DFT results

β-Ga2O3, Pt incorporated on the Ga sublattice (Pt_Ga), on Ga bonded to 6 O at 2.00 Å on average, magnetization 1 μB per cell at charge 0 and 0 μB per cell at charge -1
functional: r²SCAN
remark: one charge would lose its carrier to a band
ΔQ (0/-1): 3.05 amu^½ Å
ΔR_max between charge states 0 and -1: 0.46 Å

monoclinic HfO2, Mo interstitial defect (Mo_i), net magnetization 0 μB (q = 0), 1 μB (q = -1), metastable geometry for q = 0
functional: r²SCAN
ΔQ (0/-1): 5.55 amu^½ Å
ΔR_max between charge states 0 and -1: 0.43 Å

4H-SiC, Mn incorporated on the Si sublattice (Mn_Si), at a cubic (k) Si lattice site, total spin moment 3 μB in the 0 charge state and 4 μB in the -1 charge state
functional: HISS
ΔQ (0/-1): 0.69 amu^½ Å
ΔR_max between charge states 0 and -1: 0.08 Å

zircon-type HfSiO4, H interstitial defect (H_i), total magnetic moment 0 μB for q = +1 and 1 μB for q = 0
functional: HISS
remark: one charge is never the lowest (negative U)
ΔQ (+1/0): 3.59 amu^½ Å
ΔR_max between charge states +1 and 0: 0.72 Å

zinc-blende SiGe, Ge vacancy (V_Ge), ordered compound, not a random alloy, M_tot(q = 0) = 0 μB, M_tot(q = -1) = 1 μB
functional: DD-r2SCAN
remark: the same atoms are lower as another defect; the spin is unsure
ΔQ (0/-1): 3.40 amu^½ Å
ΔR_max between charge states 0 and -1: 0.20 Å

periclase (MgO), P incorporated on the O sublattice (P_O), total magnetic moment 0 μB for q = +3 and 1 μB for q = +2
functional: HSE06
remark: it has rearranged away from the named sites; one charge is never the lowest (negative U)
ΔQ (+3/+2): 8.99 amu^½ Å
ΔR_max between charge states +3 and +2: 1.13 Å

diamond-cubic Ge (Fd-3m), Se on Ge's site, net spin 1 μB at charge +1 and 0 μB at charge 0
functional: HISS
ΔQ (+1/0): 0.51 amu^½ Å
ΔR_max between charge states +1 and 0: 0.01 Å

quartz (SiO2) (P3221), Zn incorporated on the Si sublattice (Zn_Si), net magnetization 1 μB (q = +1), 0 μB (q = 0), metastable geometry for q = +1
functional: r²SCAN
remark: it has rearranged away from the named sites; the same atoms are lower as another defect; the spin is unsure
ΔQ (+1/0): 6.47 amu^½ Å
ΔR_max between charge states +1 and 0: 0.71 Å